Simulation summary

Within r2SCAN with a full core hole, an O atom (neighbours Ga at 1.85 Å (which has 4 O), Zn at 1.91 Å (4 O), In at 2.16 Å (5 O); 1.68 Å from the defect) at an O vacancy (charge +2; the missing O was bonded to 1 In, 1 Ga and 2 Zn; nearest metals Zn at 1.9 Å, Ga at 2.0 Å, Zn at 2.4 Å, In at 2.5 Å and Ga at 3.2 Å) in InGaZnO₄ in the amorphous state (1 eV line broadening, absolute energy scale set by the measured peak of ZnO) (remark: not checked against measurements; a learned potential made the glass) is found to have an oxygen K-edge photoabsorption cross section at peak 1 of 2 of 1.20 Mb and an absolute height of the 2nd of 2 peaks in the oxygen K-edge absorption spectrum of 0.52 Mb.
An O atom (neighbours Zn at 1.90 Å (which has 4 O), Zn at 2.01 Å (5 O), In at 2.10 Å (5 O)) in amorphous indium zinc oxide with an atomic In:Zn ratio of 1:2 (defect-free, melt-quenched sample 1, broadened by 1 eV, energy scale aligned to the experimental peak of ZnO) was studied in r2SCAN with half a core hole (remark: not checked against measurements; a learned potential made the glass), where its oxygen K-edge photoabsorption cross section at peak 1 of 4 equals 0.99 Mb, its absolute height of the 2nd of 4 peaks in the oxygen K-edge absorption spectrum equals 0.70 Mb, its absolute height of the 3rd of 4 oxygen K-edge absorption peaks equals 0.77 Mb and its σ_peak (O K-edge, peak 4 of 4) equals 0.64 Mb.
Within LAK with a full core hole on r2SCAN geometries, an O atom (neighbours Ga at 1.83 Å (which has 4 O), In at 2.10 Å (5 O), In at 2.26 Å (5 O)) in amorphous indium gallium oxide with an atomic In:Ga ratio of 1:2 (defect-free, melt-quenched sample 4, broadened by 1 eV, energy scale aligned to the experimental peak of ZnO) (remark: not checked against measurements; a learned potential made the glass) is found to have an oxygen K-edge photoabsorption cross section at peak 1 of 3 of 1.56 Mb, an absolute height of the 2nd of 3 peaks in the oxygen K-edge absorption spectrum of 0.93 Mb and an absolute height of the 3rd of 3 oxygen K-edge absorption peaks of 0.41 Mb.